We ran r²SCAN on lead monosulfide [No. 186] (remark: doubtful: it includes the strain energy of another functional's geometry) and found that its energy difference ΔE with respect to the Cmcm phase is 40.05 meV/atom.
We ran vdW-DF on strontium zirconium trioxide [No. 74] and found that its energy difference ΔE with respect to the Cmcm phase is -1.30 meV/atom.
We ran MACE-MPA-0 (machine-learned potential) on cubic silver metaniobate and found that its energy difference ΔE with respect to the Cmcm phase is 20.87 meV/atom.
We ran GGA-PBE on AgCl [Pm-3m] and found that its energy difference ΔE with respect to the Cmcm phase is 105.9 meV/atom.
When thallium monoiodide [No. 194] is calculated with rSCAN (remark: doubtful: it includes the strain energy of another functional's geometry), the energy difference ΔE with respect to the Cmcm phase is 61.10 meV/atom.
When germanium(II) sulfide [No. 186] is calculated with LDA (VWN) (remark: doubtful: it includes the strain energy of another functional's geometry), the energy difference ΔE with respect to the Cmcm phase is 179.6 meV/atom.
When alpha-molybdic anhydride [No. 62] is calculated with rev-vdW-DF2, the energy difference ΔE with respect to the Cmcm phase is -17.36 meV/atom.